First-principles data

With r2SCAN, we obtain for the 48 Zn atoms in In-Zn-O in the amorphous phase (In:Zn at. ratio 1:2) (undefected host, quenched structure no. 4) (remark: not checked against measurements; a learned potential made the glass) a mean initial-state 1s binding energy of the 38 Zn atoms bound to 4 O minus that of all Zn atoms of -0.01 eV and a mean initial-state 1s binding energy of the 8 Zn atoms bound to 5 O minus that of all Zn atoms of -0.15 eV.